{"formula": "tetragonal Sn2Y4N", "sg": "I4/mmm", "xc": "r2SCAN meta-GGA", "volume [Å^3/atom]": 25.1}
{"formula": "monoclinic Rb2CAs2", "sg": "C2/m", "xc": "PET-OMat-S (machine-learned potential)", "volume [Å^3/atom]": 37.2}